DFT results

Crystal & Symmetry & Case & Functional & Remark & Result \\
\hline
the gas-phase dissociation HfCl3(OSiMe3) → HfCl3 + OSiMe3 & - & - & ωB97M-V//ωB97X-D3(BJ) & not checked against measurements & bond dissociation energy at 0 K 6.18 eV \\
gas-phase ligand exchange between TiI4 and Al(CH3)2Cl to form TiClI3 and Al(CH3)2I & - & - & collision-limit rate theory on ωB97M-V//ωB97X-D3(BJ) & not checked against measurements; no saddle was found, and the real rate may be far lower & log10 of an upper bound on the rate constant in cm³ molecule⁻¹ s⁻¹ (100 °C, high-pressure limit) -9.7; log10 of an upper bound on the rate constant in cm³ molecule⁻¹ s⁻¹ (200 °C, high-pressure limit) -9.6; log10 of an upper bound on the rate constant in cm³ molecule⁻¹ s⁻¹ (300 °C, high-pressure limit) -9.6; log10 of an upper bound on the rate constant in cm³ molecule⁻¹ s⁻¹ (400 °C, high-pressure limit) -9.5 \\
alpha-As2Te3 & C2/m & I on Te's site, on the 4i site with 3 As neighbours at a mean 2.82 Å & DFT-HSE06 & a lower state may be missing; spin-orbit coupling matters here, and is left out; this method missed its lab check & transition level above valence band (+1/-1) 0.43 eV; transition level below conduction band (+1/-1) 0.33 eV \\
PH3 on wurtzite-type ZnO(10-10) bearing 3.0 singly coordinated OH, 3.0 bridging OH and 3.0 molecular H2O per nm² & - & intact molecule, surface coverage 0.75 nm^-2 & RPBE-D3//r2SCAN+rVV10 & not checked against measurements & adsorption energy (negative if bound) -0.31 eV \\